Simulation summary

Formula; Space group; System; Theory; Hole mobility μ_h at 600 K along the second-highest-mobility axis (AMSET) [cm2/V·s]; Fraction of hole scattering due to polar phonons in the pure crystal at 600 K [%]; Hole POP scattering rate at 600 K (undoped crystal) [per ps]; AMSET-calculated mobility at 600 K for a hole concentration of 10¹⁹ cm⁻³ [cm2/V·s]; AMSET electrical conductivity at 600 K for a hole concentration of 10¹⁹ cm⁻³ [S/cm]; Maximum p-type power factor along the best axis at 600 K from AMSET [μW/(cm K²)]
Bi2OSe2; P4/nmm; temperature: 600, carriers: holes, doping: 19; r²SCAN; 69; 96; 156.9; 45; 83; 21.2